First-principles data

rhombohedral YOF (R-3m), C on Y's site, with the pure elements as reservoirs by HSE06 hybrid DFT (remark: a hybrid suits this metal reservoir poorly; not checked against measurements) => formation energy with Fermi level in mid gap 8.51 eV, most stable charge with Fermi level in mid gap 1 e, formation energy with Fermi level at valence band top (charge +1) 5.20 eV, formation energy with Fermi level at valence band top (charge -1) 14.41 eV, formation energy with Fermi level at valence band top (charge -3) 25.07 eV
rhombohedral moly disulfide, magnesium replacing molybdenum (Mg_Mo), μ_i = μ_i(pure element) for every species by rev-vdW-DF2 with HSE06 band edges (remark: a lower state may be missing; not checked against measurements) => formation energy with Fermi level in mid gap 3.09 eV, most stable charge with Fermi level in mid gap -1 e
zinc-blende cadmium(II) telluride (F-43m), gold replacing cadmium (Au_Cd), μ_i = μ_i(pure element) for every species by rev-vdW-DF2 with HSE06 band edges (remark: not checked against measurements) => formation energy with Fermi level in mid gap 1.39 eV, most stable charge with Fermi level in mid gap -1 e
α-SnO (P4/nmm), Co on Sn's site, with the pure elements as reservoirs by r2SCAN+rVV10 with HSE06 band edges (remark: an unsure finite-size correction; not checked against measurements) => formation energy with Fermi level in mid gap 1.30 eV, most stable charge with Fermi level in mid gap 0.00 e
ZnTe (zinc telluride) (F-43m), carbon interstitial defect (C_i), μ_i = μ_i(pure element) for every species by HSE06 hybrid DFT (remark: a lower state may be missing; not checked against measurements) => formation energy with Fermi level in mid gap 5.74 eV, most stable charge with Fermi level in mid gap 0.00 e, formation energy with Fermi level at valence band top (charge +1) 4.98 eV, formation energy with Fermi level at valence band top (charge 0) 5.74 eV, formation energy with Fermi level at valence band top (charge -1) 6.94 eV, formation energy with Fermi level at valence band top (charge -2) 8.99 eV
cristobalite-like germanium(IV) selenide (I-42d), phosphorus interstitial defect (P_i), μ_i = μ_i(pure element) for every species by r2SCAN+rVV10 with HSE06 band edges (remark: a lower state may be missing; not checked against measurements) => formation energy with Fermi level in mid gap 1.78 eV, most stable charge with Fermi level in mid gap -1 e
β-trisilicon tetranitride, beryllium replacing silicon (Be_Si), μ_i = μ_i(pure element) for every species by HSE06 hybrid DFT (remark: not checked against measurements) => formation energy with Fermi level in mid gap 0.83 eV, most stable charge with Fermi level in mid gap -2 e, formation energy with Fermi level at valence band top (charge 0) 4.36 eV, formation energy with Fermi level at valence band top (charge -1) 5.04 eV, formation energy with Fermi level at valence band top (charge -2) 6.59 eV
c-diindium trioxide, fluorine replacing oxygen (F_O), μ_i = μ_i(pure element) for every species by r2SCAN with HSE06 band edges (remark: not checked against measurements) => formation energy with Fermi level in mid gap -2.34 eV, most stable charge with Fermi level in mid gap 1 e
diamond cubic Si (Fd-3m), Ge on Si's site, with the pure elements as reservoirs by HSE06 hybrid DFT (remark: not checked against measurements) => formation energy with Fermi level in mid gap 0.04 eV, most stable charge with Fermi level in mid gap 0.00 e, formation energy with Fermi level at valence band top (charge 0) 0.04 eV
GeSi3 (P-4m2), interstitial C, an ordered alloy, with the pure elements as reservoirs by rev-vdW-DF2 with HSE06 band edges (remark: a lower state may be missing; not checked against measurements) => formation energy with Fermi level in mid gap 3.24 eV, most stable charge with Fermi level in mid gap 0.00 e
zinc-blende GaP (F-43m), Sn on P's site, with the pure elements as reservoirs by HSE06 hybrid DFT (remark: not checked against measurements) => formation energy with Fermi level in mid gap 2.42 eV, most stable charge with Fermi level in mid gap -1 e, formation energy with Fermi level at valence band top (charge +1) 2.58 eV, formation energy with Fermi level at valence band top (charge 0) 2.85 eV, formation energy with Fermi level at valence band top (charge -1) 3.54 eV
tetragonal BaTiO3 (P4mm), Mg on Ba's site, with the pure elements as reservoirs by rev-vdW-DF2 with HSE06 band edges (remark: the perfect host is probably unstable at 0 K; not checked against measurements) => formation energy with Fermi level in mid gap 2.46 eV, most stable charge with Fermi level in mid gap 0.00 e